optB88-vdW//r2SCAN+rVV10 run on a-HfO2 with a surface OH coverage of 6.7 per nm², reaction O-[C3H9Si]* + HfCp(OMe)3 → O-Hf(C5H5)(OMe)2* + [C3H9Si]OMe (HfCp(OMe)3 = (cyclopentadienyl)trimethoxohafnium) at a full inhibitor layer of (dimethylamino)trimethylsilane (bound by SiMe3(NMe2) + H* → SiC3H9* + C2H7N; 2.5 per nm²), simulation cell cross-section 1.19 nm² (remark: not checked against measurements; one patch of a glass that a learned potential made) finished: reaction energy from the separated reactants to the adsorbed products = -0.27 eV
transition-state theory on r2SCAN+rVV10 run on clean TiN(100) surface, bis(cyclopentadienyl)nickel adsorbed on a full inhibitor layer of butanethiol (bound by BuSH → C4H9S* + ½ H2; 5.6 per nm²), less one molecule per cell,, simulation cell cross-section 1.78 nm² (remark: not checked against measurements; the reference layer relaxed to a lower form; with estimated vibrations) finished: log10 of the rate coefficient for molecular desorption in s⁻¹ at 150 °C = 12.2
r2SCAN+rVV10 run on bare Ru(0001) slab, reaction Ru(tmm)(CO)3 → C7H5O3Ru* + H* (by C-H scission; Ru(tmm)(CO)3 = tricarbonyl(trimethylenemethane)ruthenium) at a full inhibitor layer of 1-octanethiol (bound by OctSH → C8H17S* + ½ H2; 5.7 per nm²), less one molecule per cell,, simulation cell cross-section 1.57 nm² (remark: the inhibitors move aside, over an unknown barrier; the reference layer relaxed to a lower form) finished: QTAIM charge of the reacting Ru atom at the transition state = 0.14 e, QTAIM charge of the reacting C atom at the transition state = -0.33 e, QTAIM charge of the reacting H atom at the transition state = -0.05 e
transition-state theory on r2SCAN+rVV10 run on bare Cu(111), reaction Hf(NMe2)4 → C8H23HfN4* + H* (by C-H scission; Hf(NMe2)4 = tetrakis(dimethylamido)hafnium) at a full inhibitor layer of butyltrihydroxysilane (bound by Si(nBu)(OH)3 → SiC4H11O3* + ½ H2; 5.4 per nm²), less one molecule per cell,, 1.48 nm² cell, gas at 10 Pa (remark: not checked against measurements; from a constrained structure, not a true saddle; the inhibitors move aside, over an unknown barrier; the reference layer relaxed to a lower form; with estimated vibrations) finished: Arrhenius Ea of the reaction from the adsorbed state at 250 °C = 3.64 eV, log10 of the attempt frequency for reaction from the adsorbed state in s⁻¹ at 250 °C = 9.9, lg(k/s⁻¹) for the reaction starting from the adsorbed state, 250 °C = -25.2, log10 of the reaction probability at 250 °C = -39.2
r2SCAN+rVV10 run on bare W(110) slab, tetrakis(dimethylamido)hafnium adsorbed on a full inhibitor layer of butanethiol (bound by BuSH → C4H9S* + ½ H2; 6.1 per nm²), less one molecule per cell,, simulation cell cross-section 1.48 nm² (remark: the reference layer relaxed to a lower form) finished: shortest nitrogen–hydrogen distance, from the molecule to an inhibitor = 2.60 Å, precursor Hf height above the top non-hydrogen atom of the undisturbed layer = 3.1 Å, q_Bader of the adsorbed molecule = 0.01 e
ωB97M-V//r2SCAN+rVV10 run on (101) face of α-cristobalite (SiO2) bearing 4.9 single silanol groups per square nanometer, reaction O-H* + HfCl4 → O-HfCl3* + HCl at a full inhibitor layer of (dimethylamino)trimethylsilane (bound by SiMe3(NMe2) + H* → SiC3H9* + C2H7N; 2.5 per nm²), simulation cell cross-section 1.63 nm² (remark: not checked against measurements; from a constrained structure, not a true saddle; the true top may be higher) finished: ΔETS (vs. separated reactants) = 0.15 eV, shift of the transition-state energy by the inhibitor, inhibited less uninhibited surface, each at its best site = 0.87 eV